Computed values

Task: estimate the r²SCAN result for Fe12 La1 (I4/mmm, No. 139).
Answer: plasma frequency 3.67 eV, square root of the mean-square Fermi velocity 3.22 ×10⁵ m/s, λ × ρ$_0$ 15.0 ×10⁻¹⁶ Ω m², smallest principal plasma frequency 3.38 eV, max. plasma freq. 4.18 eV and resistivity scaling figure of merit ρλ for the best axis 11.3 ×10⁻¹⁶ Ω m²

Task: estimate the r²SCAN result for Hf1 Mn1 Na1 S4 (Cm, No. 8).
Answer: plasma frequency 1.11 eV, square root of the mean-square Fermi velocity 2.40 ×10⁵ m/s, λ × ρ$_0$ 103 ×10⁻¹⁶ Ω m², smallest principal plasma frequency 0.40 eV, max. plasma freq. 1.33 eV and resistivity scaling figure of merit ρλ for the best axis 71.4 ×10⁻¹⁶ Ω m²

Task: estimate the r²SCAN result for Al2 Rh1 Ti6 (P-62m, No. 189).
Answer: plasma frequency 2.03 eV, square root of the mean-square Fermi velocity 1.66 ×10⁵ m/s, λ × ρ$_0$ 22.1 ×10⁻¹⁶ Ω m², smallest principal plasma frequency 1.59 eV, max. plasma freq. 2.71 eV and resistivity scaling figure of merit ρλ for the best axis 14.5 ×10⁻¹⁶ Ω m²

Task: estimate the r²SCAN result for Ag2 Au1 La3 (Cmmm, No. 65).
Answer: plasma frequency 4.55 eV, square root of the mean-square Fermi velocity 5.48 ×10⁵ m/s, λ × ρ$_0$ 13.5 ×10⁻¹⁶ Ω m², smallest principal plasma frequency 4.29 eV, max. plasma freq. 4.70 eV and resistivity scaling figure of merit ρλ for the best axis 12.7 ×10⁻¹⁶ Ω m²

Task: estimate the r2SCAN+U result for O6 V2 Yb1 (C2/m, No. 12).
Answer: plasma frequency 1.20 eV, square root of the mean-square Fermi velocity 1.13 ×10⁵ m/s, λ × ρ$_0$ 61.5 ×10⁻¹⁶ Ω m², smallest principal plasma frequency 0.07 eV, max. plasma freq. 2.08 eV and resistivity scaling figure of merit ρλ for the best axis 21.0 ×10⁻¹⁶ Ω m²

Q: What does r²SCAN give for Rh3 Ru2 (C2/m, No. 12)?
A: The plasma frequency is 7.51 eV, the square root of the mean-square Fermi velocity is 5.26 ×10⁵ m/s, the λ × ρ$_0$ is 5.01 ×10⁻¹⁶ Ω m², the smallest principal plasma frequency is 7.28 eV, the max. plasma freq. is 7.68 eV and the resistivity scaling figure of merit ρλ for the best axis is 4.76 ×10⁻¹⁶ Ω m².

Q: What does r²SCAN give for Cs2 F6 K1 Zn1 (Fm-3m, No. 225)?
A: The plasma frequency is 0.87 eV, the square root of the mean-square Fermi velocity is 0.75 ×10⁵ m/s, the λ × ρ$_0$ is 51.6 ×10⁻¹⁶ Ω m² and the transport spin polarization P$_t$ is -100 %.

Q: What does r²SCAN give for Ni2 Pd1 Pt1 (Cmmm, No. 65)?
A: The plasma frequency is 5.99 eV, the square root of the mean-square Fermi velocity is 4.43 ×10⁵ m/s, the λ × ρ$_0$ is 7.35 ×10⁻¹⁶ Ω m², the smallest principal plasma frequency is 5.48 eV, the max. plasma freq. is 6.86 eV and the resistivity scaling figure of merit ρλ for the best axis is 5.73 ×10⁻¹⁶ Ω m².

Task: estimate the r²SCAN result for Au1 Ba1 Pd1 Sn2 (P4/nmm, No. 129).
Answer: plasma frequency 4.77 eV, square root of the mean-square Fermi velocity 6.80 ×10⁵ m/s, λ × ρ$_0$ 15.3 ×10⁻¹⁶ Ω m², smallest principal plasma frequency 3.27 eV, max. plasma freq. 5.37 eV and resistivity scaling figure of merit ρλ for the best axis 12.2 ×10⁻¹⁶ Ω m²

Task: estimate the r²SCAN result for MnB4 (Immm).
Answer: plasma frequency 2.66 eV, square root of the mean-square Fermi velocity 5.97 ×10⁵ m/s, λ × ρ$_0$ 43.3 ×10⁻¹⁶ Ω m², smallest principal plasma frequency 1.57 eV, max. plasma freq. 3.23 eV and resistivity scaling figure of merit ρλ for the best axis 30.2 ×10⁻¹⁶ Ω m²

Task: estimate the r²SCAN result for Ir2 Mg3 Ru1 Sn3 (P-62m, No. 189).
Answer: plasma frequency 4.26 eV, square root of the mean-square Fermi velocity 4.96 ×10⁵ m/s, λ × ρ$_0$ 15.2 ×10⁻¹⁶ Ω m², smallest principal plasma frequency 3.47 eV, max. plasma freq. 4.61 eV and resistivity scaling figure of merit ρλ for the best axis 13.8 ×10⁻¹⁶ Ω m²

Q: What does r2SCAN+rVV10 give for Ba4As2P (I-42d)?
A: The plasma frequency is 1.33 eV, the square root of the mean-square Fermi velocity is 1.46 ×10⁵ m/s, the λ × ρ$_0$ is 47.9 ×10⁻¹⁶ Ω m², the smallest principal plasma frequency is 1.33 eV, the max. plasma freq. is 1.34 eV and the resistivity scaling figure of merit ρλ for the best axis is 47.5 ×10⁻¹⁶ Ω m².

Q: What does r²SCAN give for Ti3InN (Cmcm)?
A: The plasma frequency is 3.11 eV, the square root of the mean-square Fermi velocity is 2.90 ×10⁵ m/s, the λ × ρ$_0$ is 15.4 ×10⁻¹⁶ Ω m², the smallest principal plasma frequency is 2.27 eV, the max. plasma freq. is 4.15 eV and the resistivity scaling figure of merit ρλ for the best axis is 8.68 ×10⁻¹⁶ Ω m².

Q: What does r²SCAN give for Ba1 In2 Rh1 (Cmcm, No. 63)?
A: The plasma frequency is 3.79 eV, the square root of the mean-square Fermi velocity is 5.74 ×10⁵ m/s, the λ × ρ$_0$ is 20.8 ×10⁻¹⁶ Ω m², the smallest principal plasma frequency is 2.93 eV, the max. plasma freq. is 4.34 eV and the resistivity scaling figure of merit ρλ for the best axis is 16.0 ×10⁻¹⁶ Ω m².

Task: estimate the r²SCAN result for Ga1 Ge1 Mo1 (P3$_2$12, No. 153).
Answer: plasma frequency 2.83 eV, square root of the mean-square Fermi velocity 2.67 ×10⁵ m/s, λ × ρ$_0$ 18.0 ×10⁻¹⁶ Ω m², smallest principal plasma frequency 2.45 eV, max. plasma freq. 3.47 eV and resistivity scaling figure of merit ρλ for the best axis 12.4 ×10⁻¹⁶ Ω m²

Task: estimate the r²SCAN result for Zr2Al (Cmcm).
Answer: plasma frequency 3.37 eV, square root of the mean-square Fermi velocity 3.34 ×10⁵ m/s, λ × ρ$_0$ 15.3 ×10⁻¹⁶ Ω m², smallest principal plasma frequency 2.80 eV, max. plasma freq. 3.89 eV and resistivity scaling figure of merit ρλ for the best axis 12.2 ×10⁻¹⁶ Ω m²